Q: What does r²SCAN+D4 give for AsPSe3 in P21/c?
A: The net magnetic moment is 0.00 μB per atom.

Task: estimate the r²SCAN result for HfNbC2 in P4/nmm.
Answer: net magnetic moment 0.00 μB per atom

Q: What does r²SCAN+rVV10 give for HfIn2SiTe in P4/nmm?
A: The net magnetic moment is 0.00 μB per atom.

Task: estimate the r²SCAN+rVV10 result for BiHfS3Cl in Pnma.
Answer: net magnetic moment 0.00 μB per atom